First-principles data

Within AM05, a Ga atom occupying a Cd lattice site (site 1 of 2) in triclinic magnesium cadmium telluride (MgCdTe2) in P1 (site fraction 1/8) (remark: doubtful: the moment doesn't fit the electron count, so bands are partly filled on this k-mesh) is found to have a net magnetic moment of the simulation cell (spin only) of 0.833 μ_B and a largest atomic spin magnetic moment of 0.197 μ_B.

Within rev-vdW-DF2, orthorhombic HfSnS2Te2 in Imma is found to have a density of electronic states g(E) within roughly 0.4 eV on either side of the Fermi level of 0.332 states/eV per atom.